r2SCAN predicts that a (10-11)-oriented low-pressure magnesium boron nitride surface (top layer half a plane of Mg, then Mg and 2 N and, on the other side, top layer half a plane of Mg, then N) has a surface energy averaged over both terminations of 1.39 J m-2 and an average isotropic surface stress (positive = tensile) of -0.2 N/m. DD-RSH-CAM predicts that a K_Ba center in Ba1 Bi2 O6 (#162) has a (+1/0) defect level above the top of the valence band of 1.76 eV, a (+1/0) defect level below the bottom of the conduction band of 2.43 eV, a (0/−1) defect level above the top of the valence band of 2.16 eV and a (0/−1) defect level below the bottom of the conduction band of 2.03 eV. r2SCAN gives the (001) surface of Sc5S6 (C2/m) (ending in half a plane of Sc over 3 S) a WF of 1.94 eV. r2SCAN with HSE06 band edges predicts that a Va_Ba center in B2 Ba2 Ca1 O6 (#12) (remark: further charges may be stable) has a luminescence band width at 300 K for capture of an electron by the defect with charge -1 of 0.73 eV. r2SCAN+rVV10 gives a (010)-oriented As4 Sr3 surface (#43) (top layer SrAs, then SrAs2, from the bulk band edges) an electron affinity of 2.79 eV. r2SCAN gives a (102)-oriented Ba1 La2 Mn1 S5 surface (#140) (top layer La, then S, from the bulk band edges) an electron affinity of 3.23 eV. r2SCAN predicts that a (001)-oriented surface of barium azide (Ba(N3)2) (#11) (top layer N, then N, N and Ba, from the bulk band edges) has an ionisation energy of 6.18 eV. r2SCAN predicts that a (10-11)-oriented Cu1 Ni3 surface (#166) (top layer half a plane of Cu, then Ni) has a sphere-integrated magnetic moment of the topmost nickel atoms of 0.80 μB. r2SCAN with HSE06 band edges predicts that a vanadium substitutional on tantalum in Ca4 O9 Ta2 (#14) (site 4e at 0.17 0.51 0.34) (remark: further charges may be stable) has a photoluminescence linewidth at 300 K for recombination of a valence-band hole with the defect in charge state -1 of 0.68 eV. r2SCAN with HSE06 band edges gives a S_O center in α-alumina (#167) (remark: further charges may be stable) a (+4/+2) defect level above the top of the valence band of 1.16 eV, a (+4/+2) defect level below the bottom of the conduction band of 6.93 eV, a (+2/+1) defect level above the top of the valence band of 1.66 eV, a (+2/+1) defect level below the bottom of the conduction band of 6.44 eV, a (+1/0) defect level above the top of the valence band of 2.00 eV and a (+1/0) defect level below the bottom of the conduction band of 6.09 eV. r2SCAN predicts that a (001)-oriented F5 Ga1 Mg1 surface (#20) (top layer half a plane of F, then F, from the bulk band edges) has an electron affinity of 4.00 eV. r2SCAN+rVV10 with HSE06 band edges predicts that a Va_Te center in sulvanite-type copper vanadium telluride (#215) has a number of singly occupied orbitals in the +1 charge state of 1 and a number of singly occupied orbitals in the 0 charge state of 0.00. r2SCAN+rVV10 predicts that GaRhCl6 (C2) has an exfoliation energy (E_exf) of 13.3 meV/Å^2, an energy cost per atom of exfoliating a layer of 52 meV atom⁻¹, an ionisation energy I of the free-standing layer of 7.29 eV and a single-layer electron affinity of 4.84 eV. HSE06 predicts that the Va_Sc-H_i complex in cubic scandium oxide (#206) (remark: the host may rearrange around v_Sc–H_i(+2); the host may rearrange around v_Sc(+2); a lower state of v_Sc(+2) may be missing) has a pair binding energy (Fermi level at the host's own trapped hole's level, positive if bound) of 0.38 eV. HSE06 predicts that a (110)-oriented Ga1 N1 O1 Zn1 surface (#29) (top layer GaN, then GaN, from the bulk band edges) has an electron affinity of 4.04 eV. r2SCAN with HSE06 band edges gives a Ba_K center in β-potassium carbonate (site 4e at 0 0.33 0.25, in the growth that favours it most) (remark: further charges may be stable) a defect formation enthalpy with the Fermi energy at midgap of -0.18 eV.